Computed values

compound & space group & system & theory & result \\
\hline
IrCoHf$_{2}$Zr$_{2}$Si$_{4}$ & C222, orthorhombic & constrained to the Zr$_{2}$Ta$_{2}$CoIrSi$_{4}$ lattice & BLYP & DOS near E$_{F}$ (about ±0.2 eV) 0.666 states/eV per atom; spin polarisation of the electronic states near the Fermi level -3.27 %; highest spin magnetic moment among all atomic sites 0.686 Bohr magnetons \\
SnCGeSi$_{5}$ & Pmm2, orthorhombic & [001]–[010] shear strain: +2.25% & mBEEF & DOS near E$_{F}$ (about ±0.2 eV) 0.056 states/eV per atom; strain energy E$_{s}$ 2.483 meV/atom; τ 1.865 GPa \\